We ran r2SCAN on a Zn atom (bonded to 5 O; 3.97 Å from the defect) at an O vacancy (charge +2; the missing O was bonded to 1 In, 1 Ga and 2 Zn; nearest metals Zn at 1.9 Å, Ga at 2.1 Å, Zn at 2.5 Å, In at 3.0 Å and Ga at 3.1 Å) in amorphous InGaZnO4 (remark: such values missed their lab check; a learned potential made the glass; the sign means little, as η is near 1) and found that its C_Q (e²qQ/h) of ⁶⁷Zn is -13.6 MHz and its quadrupolar asymmetry parameter ηQ is 0.99.

When a Zn atom (bonded to 4 O; 2.75 Å from the defect) at an O vacancy (charge +2; the missing O was bonded to 1 In, 1 Ga and 2 Zn; nearest metals Zn at 2.4 Å, In at 2.5 Å, Zn at 2.7 Å, Zn at 2.9 Å and Ga at 3.0 Å) in amorphous multicomponent oxide with In, Ga and Zn cations in a mole ratio of 1:1:2 is calculated with HSE06 on r2SCAN geometries (remark: such values missed their lab check; a learned potential made the glass; includes a lasting rearrangement of the glass), the C_Q (e²qQ/h) of ⁶⁷Zn is 36.0 MHz.